Cu (Fm-3m, No. 225), pair of substitutional Ta and S atoms on the Cu sublattice, 108-site supercell, 3.94 Å apart, on lattice sites 3.57 Å apart, sharing no host neighbours; r2SCAN meta-GGA; shortest S-Cu distance: 2.38 Å; displacement of S off the lattice site: 0.32 Å